Computed values

Q: What does PBE+D3(BJ) give for W3VS8 (Pmm2)?
A: The first-shell V bond distance (max.) is 2.363 Å.

Task: estimate the PBEsol result for AgSeVO$_5$ (Pbcm, No. 57) (+0.75% biaxial strain parallel to (100)).
Answer: first-shell V bond distance (max.) 2.004 Å and perpendicular strain ε$_⊥$ along the (100) normal -1.196 %